Simulation summary

Crystal & Functional & Remark & Result \\
\hline
a fault with a vector of about [0.67 -0.33 0.16], which began as the Al-rich antiphase boundary on (1 1 1) with displacement vector 1/2[1 -1 1] in CsCl-type IrAl & PBEsol & not checked against measurements; it slid to another displacement vector as it relaxed & APB energy, Al-rich limit (μ_Al of elemental Al) -0.115 J/m² \\
W-rich antiphase boundary on (0 0 1) with displacement vector 1/3[0 0 -1] in C11b WSi2 & RPBE & not checked against measurements & APB energy, Si-rich limit (μ_Si of elemental Si) 1.346 J/m² \\